compound & symmetry & system & lab value & theory & result \\
\hline
lithium cyanate (LiOCN) & R3m & - & - & DFT-r2SCAN & volumetric mass density 1.89 g cm⁻³; atomisation energy per atom 5.28 eV/atom \\
NiHg$_{3}$Cs$_{2}$O$_{6}$ & R$\bar{3}$ & - & - & r2SCAN+U & volumetric mass density 7.28 g cm⁻³; energy relative to competing phases 66 meV/atom \\
V$_{2}$Si$_{4}$O$_{11}$ & P1 & - & - & r2SCAN+U & volumetric mass density 2.93 g cm⁻³; energy relative to competing phases 22 meV/atom \\
YO$_{2}$F & P$\bar{4}$2$_{1}$m & - & - & r2SCAN+rVV10 & volumetric mass density 5.12 g cm⁻³; atomisation energy per atom 5.53 eV/atom \\
LiGe$_{3}$As$_{3}$ & C2/m & - & - & r2SCAN+rVV10 & volumetric mass density 4.24 g cm⁻³; energy relative to competing phases 32 meV/atom; atomisation energy per atom 3.45 eV/atom \\
Bi$_{2}$SnNa$_{3}$ & Imma & - & - & r2SCAN+rVV10 & volumetric mass density 6.10 g cm⁻³; energy relative to competing phases 21 meV/atom; atomisation energy per atom 2.33 eV/atom; N(E$_{F}$) 0.25 per eV per atom \\
LiK$_{2}$AsO$_{4}$ & P2$_{1}$2$_{1}$2$_{1}$ & - & - & DFT-PBEsol & volumetric mass density 2.93 g cm⁻³ \\
magnesium peroxide (MgO$_{2}$) & P$\bar{6}$m2 & - & MgO2 (Pa-3): density = 3.3 g/cm³, cohesive energy = 303.6 kcal/mol (single crystal, atomization enthalpy at 298.15 K) & DFT-r2SCAN & volumetric mass density 3.10 g cm⁻³; energy relative to competing phases 358 meV/atom; atomisation energy per atom 4.10 eV/atom \\
Cd$_{4}$SiAs$_{4}$ & P2$_{1}$ & NM calculation & - & r2SCAN+rVV10 & volumetric mass density 5.90 g cm⁻³; atomisation energy per atom 2.61 eV/atom \\
In3O4 & Fd-3m & - & - & r2SCAN+rVV10 & volumetric mass density 6.89 g cm⁻³; energy relative to competing phases 118 meV/atom; atomisation energy per atom 4.46 eV/atom; N(E$_{F}$) 0.17 per eV per atom \\
RuTa$_{2}$KTe$_{3}$ & P2$_{1}$/m & - & - & vdW-DF3-opt2 & volumetric mass density 7.95 g cm⁻³; energy relative to competing phases 5 meV/atom; N(E$_{F}$) 0.31 per eV per atom \\
AuScLi & Cmcm & - & - & BEEF-vdW & volumetric mass density 7.27 g cm⁻³; N(E$_{F}$) 0.86 per eV per atom \\
TiNb2Te6 & P-31m & - & - & r2SCAN+rVV10 & volumetric mass density 6.78 g cm⁻³; energy relative to competing phases 33 meV/atom; atomisation energy per atom 4.30 eV/atom; N(E$_{F}$) 0.66 per eV per atom \\
GaBe$_{8}$Co & R$\bar{3}$m & - & - & DFT-r2SCAN & volumetric mass density 3.82 g cm⁻³; energy relative to competing phases 98 meV/atom; atomisation energy per atom 3.81 eV/atom; N(E$_{F}$) 0.25 per eV per atom \\
bismuth(III) oxide (Bi$_{2}$O$_{3}$) & I$\bar{4}$3d & - & Bi2O3 (P21/c): cohesive energy = 1735.6 kJ/mol (298.15 K, enthalpy of atomisation at 298 K); Bi2O3 (α (bismite), P21/c): density = 9.371 g/cm³ (298 K, X-ray density) & DFT-r2SCAN & volumetric mass density 7.08 g cm⁻³; energy relative to competing phases 161 meV/atom; atomisation energy per atom 3.74 eV/atom \\
ordered ZnAs$_{0.5}$P$_{0.5}$ & P2$_{1}$2$_{1}$2$_{1}$ & - & - & r2SCAN+rVV10 & volumetric mass density 5.44 g cm⁻³; energy relative to competing phases 35 meV/atom; atomisation energy per atom 2.70 eV/atom \\
AuPd$_{2}$Sc$_{3}$SiSb$_{2}$ & Imm2 & - & - & DFT-PBEsol & volumetric mass density 7.44 g cm⁻³; energy relative to competing phases 55 meV/atom \\
Ru2AlGe & Fm-3m & - & - & DFT-r2SCAN & volumetric mass density 9.44 g cm⁻³; energy relative to competing phases 9 meV/atom; atomisation energy per atom 5.52 eV/atom; N(E$_{F}$) 0.46 per eV per atom \\
V$_{2}$NbBi$_{2}$RbCs$_{2}$O$_{12}$ & C2/c & - & - & DFT-PBEsol & volumetric mass density 5.44 g cm⁻³; energy relative to competing phases 22 meV/atom \\
sodium bismuth tungstate (NaBiW$_{2}$O$_{8}$) & P$\bar{1}$ & - & - & r2SCAN+rVV10 & volumetric mass density 7.70 g cm⁻³; energy relative to competing phases 16 meV/atom; atomisation energy per atom 5.79 eV/atom \\
LiMgAg6 & Fm-3m & - & - & DFT-r2SCAN & volumetric mass density 8.27 g cm⁻³; energy relative to competing phases 7 meV/atom; atomisation energy per atom 2.68 eV/atom; N(E$_{F}$) 0.31 per eV per atom \\
antimony(III) oxyfluoride (SbOF) & P2$_{1}$2$_{1}$2$_{1}$ & - & - & r2SCAN+D4 & volumetric mass density 5.20 g cm⁻³ \\
AlZr$_{3}$N & Cmcm & - & - & DFT-r2SCAN & volumetric mass density 5.97 g cm⁻³; energy relative to competing phases -44 meV/atom; atomisation energy per atom 6.19 eV/atom; N(E$_{F}$) 0.51 per eV per atom \\
Fe$_{4}$ScY & F$\bar{4}$3m & - & - & DFT-r2SCAN & volumetric mass density 6.33 g cm⁻³; energy relative to competing phases 44 meV/atom; atomisation energy per atom 4.51 eV/atom; N(E$_{F}$) 1.05 per eV per atom \\